Within r2SCAN meta-GGA, the B1-TiN(111)/fcc-Cu(111) interface with N-terminated TiN (layers listed bottom to top, 9:13 commensurate supercell, up to 0.8% strain, close-packed directions misaligned by 14° between successive crystals) (remark: this method missed its lab check; an idealized interface) is found to have a work of adhesion (between the lower TiN and the upper Cu) of 1.87 J/m². Within HSE06 on r2SCAN+rVV10 geometries, a free-standing (110) film of 4 cation layers cut from rutile (P42/mnm) TiO2 (bare) (remark: not checked against measurements; these methods wrongly put other TiO2 phases below rutile) is found to have an energy relative to the bulk rutile (P42/mnm) phase of 142.5 meV per cation. Within rev-vdW-DF2, CH3CH2CH2CH adsorbed on Ru(10-15) (remark: this method missed its lab check) is found to have a formation energy (against CH4(g) and H2(g)) of 1.94 eV. A surface O atom (bonded to Si, and to Hf of the adsorbate; 0.3 Å below the adsorbate-free surface's top heavy atom) beside the adsorbed product of the step Hf-O-H* + Sn(NMe2)4 → Hf-O-Sn(NMe2)3* + HNMe2 (earlier: HfCl4 binds at O-H and loses Cl as HCl, then H2O replaces the grafted group's Cl with OH, releasing HCl (three times)) on (101)-oriented α-cristobalite SiO2 with a single-silanol surface concentration of 4.9 × 10¹⁴ cm⁻² (coverage = 0.61/nm2) was studied in r2SCAN on r2SCAN+rVV10 geometries (remark: the product may have lower forms), where its Bader charge of O (ground state) equals -1.47 e and its Bader charge of O (with the core hole, counting its charge) equals -0.83 e. a single gas-phase pair of neutral Mo and Ag atoms (pair energy minus the sum of the isolated-atom energies, lowest state found) was studied in scalar-relativistic MP2 (remark: not checked against measurements; less sure, as one determinant describes the pair poorly), where its interaction energy (0.45 Å apart) equals 3882.3 eV and its interaction energy (1.8 Å apart) equals 5.986 eV. Within r2SCAN + Landauer transport, the MnP-type NiSi 59° (-3 1 7)/(0 0 -1) asymmetric GB (remark: this method missed its lab check on pure metals' clean boundaries; a lower structure may exist) is found to have a specific resistance of 2.87 fΩ m², a mean electron reflection probability (incident from the (-3 1 7) grain) of 62.8 %, a mean electron reflection probability (incident from the (0 0 -1) grain) of 58.3 % and a Landauer conductance per area of 0.2109 ×10¹⁵ S/m². Within RPBE on r2SCAN geometries, Mg diffusion by exchange with a vacancy in copper dialuminide (I4/mcm, No. 140) (occupying the Al lattice site, associated with a missing Al atom) (remark: the same calculation in r2SCAN missed its lab check; an upper bound) is found to have an activation energy of diffusion at a fixed vacancy concentration of 0.47 eV. Within HISS, an O vacancy near the interface of amorphous SiO2 on amorphous InGaZnO4 (model 2) (2.9 Å into the amorphous SiO2 from interface 1, at a site bonded to 2 Si, Fermi level at the VBM of amorphous InGaZnO4, against O2 molecules) (remark: one site in one model; includes a wider rearrangement of the stack; not converged with the cell's size; not checked against measurements) is found to have a formation energy (charge +2) of -1.84 eV. Within LAK on r2SCAN+rVV10 geometries, 2H-MoTe2 (P63/mmc) with a substitutional Re_Mo density of 5.4×10²⁰ cm⁻³ (4.17% of the Mo sublattice) (bulk layered crystal, periodic array of neutral dopants, at the undoped r2SCAN+rVV10 lattice, site symmetry mm2, no spin-orbit coupling) (remark: not checked against measurements; another form is close in energy, and other methods may prefer it) is found to have a shift of the valence band edge on doping (aligned at the host's cores) of -0.028 eV, a spectral weight kept by the valence band edge of 95 %, a share of the valence band edge on Re of 3.5 %, a spin splitting of the valence band edge (minority minus majority) of 0.042 eV, a shift of the conduction band edge on doping (aligned at the host's cores) of -0.016 eV and a spectral weight kept by the conduction band edge of 89 %. thiophene adsorbed on bare θ-TaN(0001), ending in Ta (coverage 1.12 per nm², reacted: split into 2 × C2H2 (on Ta) and S (on Ta), 1 C-C and 2 S-C bonds opened) was studied in vdW-DF2 (remark: the same calculation in r2SCAN+rVV10 missed its lab check; the surface is metastable, as it has a lower form; other products may be lower), where its reactive adsorption energy from the gas (negative if exothermic) equals -8.19 eV. A Zn atom (bonded to 4 O; 2.51 Å from the defect) at interstitial H (charge +1; as a hydroxyl; nearest metals Ga at 2.5 Å, Zn at 2.5 Å, Zn at 2.5 Å, Zn at 2.6 Å and Ga at 3.0 Å) in amorphous InGaZnO4 was studied in HSE06 on r2SCAN geometries (remark: such values missed their lab check; a learned potential made the glass), where its quadrupole coupling C_Q of ⁶⁷Zn equals 23.2 MHz. Within scalar-relativistic r2SCAN, an isolated pair of neutral O and Nb atoms (lowest electronic state found) is found to have a highest occupied orbital energy (0.15 Å apart) of -2.95 eV, a highest occupied orbital energy (0.2 Å apart) of -5.09 eV, a highest occupied orbital energy (0.25 Å apart) of -4.66 eV, a highest occupied orbital energy (0.3 Å apart) of -4.20 eV, a highest occupied orbital energy (0.35 Å apart) of -4.00 eV and a highest occupied orbital energy (0.4 Å apart) of -3.94 eV. An O atom (of a hydroxyl; neighbours Ga at 1.98 Å (which has 4 O), Zn at 2.07 Å (5 O), Zn at 2.10 Å (4 O); H at 0.975 Å; 0.97 Å from the defect) at interstitial H (charge -1; as a hydroxyl; nearest metals Ga at 2.4 Å, Zn at 2.5 Å, Zn at 2.6 Å, Zn at 2.7 Å and Ga at 2.9 Å) in amorphous mixed oxide of indium, gallium and zinc in the atomic proportions 1:3:6 was studied in r2SCAN meta-GGA (remark: not checked against measurements; a learned potential made the glass; metals trap two of the electrons, and in HSE06 such forms are almost never as stable as charge +1; includes a lasting rearrangement of the glass; without the cell's charged background, about 0.2 eV higher per unit of positive charge; with the core hole its sign may differ), where its initial-state O 1s binding-energy shift (relative to its element's mean in the defect-free film) equals 1.49 eV and its initial-state O 1s binding-energy shift (relative to the same atom without the defect) equals 1.29 eV. Within CCSD(T)//PBE0-D3(BJ), the gas-phase reaction Ta(NtBu)(OH)3 → Ta(NtBu)(OH)2 + OH (remark: not checked against measurements) is found to have a bond dissociation enthalpy at 298 K of 522.6 kJ/mol. Within rev-vdW-DF2 with spin-orbit coupling, a 4-monolayer MoS2 film in the AbA/BcB/CaC/AbA configuration (stacking listed bottom to top, anions in uppercase, symmetric dual-gate doping, electronic temperature 300 K, fixed atomic positions) (remark: not checked against measurements) is found to have a share of the carriers on layer 1 from the bottom with 0.3×10¹³ electrons per cm² of 0.34, a share of the carriers on layer 2 from the bottom with 0.3×10¹³ electrons per cm² of 0.40, a share of the carriers on layer 3 from the bottom with 0.3×10¹³ electrons per cm² of 0.21, a share of the carriers on layer 4 from the bottom with 0.3×10¹³ electrons per cm² of 0.05, a share of the carriers on layer 1 from the bottom with 1×10¹³ electrons per cm² of 0.33 and a share of the carriers on layer 2 from the bottom with 1×10¹³ electrons per cm² of 0.37. An O atom (in C10H10Co2O4; bonded to C; O-C 1.18 Å; one of 2 alike) of reacted dicobalt hexacarbonyl tert-butylacetylene (split into C10H10Co2O4 (on Ir), CO (on Ir and O) and CO2 (with O from the slab, with no bond to the surface)) on Ir(111), with a quarter layer of O in fcc hollows (2×2) (coverage 0.98 per nm²) was studied in PBEsol ΔSCF on r2SCAN+rVV10 geometries (remark: not checked against measurements; other products may be lower), where its core-level O 1s binding-energy shift (relative to O bonded to C in gaseous CCTBA, after adding the adsorbate-free surface's work function) equals -3.18 eV. Within rev-vdW-DF2, Rh–ligand bond breaking in Rh(CH3NC(CH3)NCH2)(CO)2* to produce Rh(CO)2* + CH3NC(CH3)NCH2* on the Al/Rh-terminated RhAl(110) slab (remark: this method missed its lab check) is found to have an activation barrier from the adsorbed reactant of 0.23 eV. Within ωB97M-V/SMD//B3LYP-D4 with 12 explicit outer waters and a learned potential's vibrations, the aqueous conversion of [Ge(OH)3(H2O)2]⁺ (trigonal bipyramidal, singlet) to [Ge(OH)3(H2O)3]⁺ (octahedral, singlet) (reaction balanced with liquid water) (remark: not checked against measurements; unsure by about 10 kJ/mol) is found to have a standard Gibbs energy change at 25 °C of 14.0 kJ/mol. Within PBE0-D3(BJ)//ωB97X-D3(BJ), the gas-phase dissociative electron attachment e⁻ + Mo(MeCp)(CO)2(NO) → Mo(MeCp)(CO)2⁻ + NO (remark: not checked against measurements) is found to have a thermochemical threshold energy at 0 K of 1.90 eV. Within rev-vdW-DF2, the reaction Mo((CH3)3CN)2* → Mo(CH3C(CH2)(CH3)N)((CH3)3CN)* + H* on Si-terminated Mo3Si(110) (remark: this method missed its lab check) is found to have an activation barrier from the adsorbed reactant of 0.99 eV. Within RPBE on rescaled rev-vdW-DF2 geometries, inward diffusion of N at the Ta(110) surface (1.6 N atoms/nm², from its most stable site on the surface to that up to 2.15 Å deep) is found to have an overall barrier (without zero-point energy) of 1.45 eV. Within r2SCAN meta-GGA, a P atom occupying an O lattice site (PO) in sapphire (aluminium oxide) (net magnetization 1 μB (q = 0), 0 μB (q = -1)) (remark: such values missed their lab check) is found to have an emission width at 0 K (electron capture at charge 0) of 0.73 eV and an emission width at 0 K (hole capture at charge -1) of 0.71 eV. A Ni atom occupying a Hf lattice site (NiHf) in monoclinic hafnium dioxide (charge +1, spin 1/2, about C1 symmetry, nucleus: O with 1 Ni at 1.87 Å and 3 Hf at 2.18 to 2.31 Å, 3.82 Å from the atom with the most spin) was studied in r2SCAN on HSE06 geometries (remark: a lower, rearranged state exists; the ground state is unsure; in a test radical the isotropic part was over 25% off the all-electron value), where its isotropic ¹⁷O hyperfine coupling a equals 5.48 MHz and its axial ¹⁷O hyperfine coupling b (A∥ = a + 2b) equals 2.82 MHz. Within harmonic transition-state theory on rev-vdW-DF2, the reaction SiH* → H* + Si* on Ru/Si-terminated CsCl-type RuSi(110) (remark: this method missed its lab check on barriers) is found to have a log10 of the forward rate constant in s⁻¹ (200 °C) of 9.6, a log10 of the forward rate constant in s⁻¹ (300 °C) of 10.3, a log10 of the forward rate constant in s⁻¹ (400 °C) of 10.8 and a log10 of the backward rate constant in s⁻¹ (300 °C, per site at unit coverages) of 11.2. An ordered alloy with yttrium at a site fraction x = 1/8 on the aluminum sublattice of aluminum nitride (P63mc, No. 186) (wurtzite-type, uncharged Al7YN8 cell in space group P3m1, under pure shear stress along [-12-10] on (10-10), remaining stresses relaxed) was studied in r2SCAN meta-GGA, where its strain normal to the plane (at 21% shear strain) equals 3.0 %, its strain normal to the plane (at 24.5% shear strain) equals 3.5 % and its strain normal to the plane (at 28% shear strain) equals 4.0 %. F-atom loss on electron ionization of gaseous CH2FCN (products: CH2CN⁺ + F + 2 e⁻) (parent molecule: fluoroacetonitrile) was studied in CCSD(T)//ωB97X-D3(BJ), where its thermochemical threshold energy at 0 K equals 14.44 eV. Within r2SCAN + SOC + Boltzmann transport with a constant mean free path, β-MgAgSb (P4/nmm) (r2SCAN structure) (remark: the same calculation in r2SCAN missed its lab check) is found to have an ordinary weak-field Hall coefficient at 295 K (negative if electron-like) (field along a) of 12.7 ×10⁻¹⁰ m³/C, an ordinary weak-field Hall coefficient at 295 K (negative if electron-like) (field along c) of -2.24 ×10⁻¹⁰ m³/C and an ordinary weak-field Hall coefficient at 295 K (negative if electron-like) (averaged over directions) of 7.75 ×10⁻¹⁰ m³/C. The reaction AsH3(g) → AsH2* + H* (dissociative adsorption) at two neighbouring top atoms (bare Si and bare Si) on otherwise H-terminated Si(111) (surface supercell of 1.15 nm²) was studied in RPBE//r2SCAN+rVV10 (remark: not checked against measurements), where its adsorption energy before reaction (negative if bound) equals -0.34 eV and its reaction energy (from the separated reactants to the product) equals -2.26 eV. Within PBE0-D3(BJ)//ωB97X-D3(BJ), the gas-phase dissociative electron attachment e⁻ + GeMeCl → GeMe + Cl⁻ (remark: not checked against measurements) is found to have a thermochemical threshold energy at 0 K of 0.64 eV. Within DD-RSH-CAM, an Au atom occupying a Zr lattice site (AuZr) in zirconium oxide (Pca21, No. 29) is found to have a distance from the Au atom to its nearest neighbour, O (charge -2) of 2.08 Å, a displacement of the Au atom from the lattice site (charge -2) of 0.25 Å, a distance from the Au atom to its nearest neighbour, O (charge -3) of 2.07 Å and a displacement of the Au atom from the lattice site (charge -3) of 1.00 Å. A suspended (100)-oriented film, 1.04 nm in thickness, of ruthenium aluminide (Pm-3m, No. 221) (7 atomic layers, Al-terminated on both sides, ordered F adlayer of 5.6 atoms/nm² on the top surface, T = 300 K, transport along [010]) was studied in r2SCAN meta-GGA (remark: not checked against measurements), where its ballistic conductance per width (Fermi level shifted by -0.2 eV) equals 13.7 G₀/nm, its ballistic conductance per width (Fermi level shifted by -0.1 eV) equals 12.9 G₀/nm, its ballistic conductance per width (Fermi level shifted by +0.1 eV) equals 9.85 G₀/nm and its ballistic conductance per width (Fermi level shifted by +0.2 eV) equals 8.62 G₀/nm. An O atom (neighbours Zn at 1.91 Å (which has 5 O), Zn at 1.96 Å (4 O), In at 2.06 Å (5 O); 2.45 Å from the defect) at interstitial H (charge 0; as H on metal; nearest metals Zn at 1.7 Å, Zn at 2.0 Å, Zn at 3.0 Å, Zn at 3.2 Å and In at 3.3 Å) in amorphous mixed oxide of indium, gallium and zinc in the atomic proportions 1:1:4 was studied in r2SCAN meta-GGA (remark: a learned potential made the glass; the structure isn't a minimum in HSE06; this form is never the stable one in HSE06), where its isotropic ¹⁷O hyperfine coupling equals -35.1 MHz, its principal ¹⁷O hyperfine value (smallest in size) equals -21.7 MHz, its principal ¹⁷O hyperfine value (middle in size) equals -21.9 MHz and its principal ¹⁷O hyperfine value (largest in size) equals -61.5 MHz.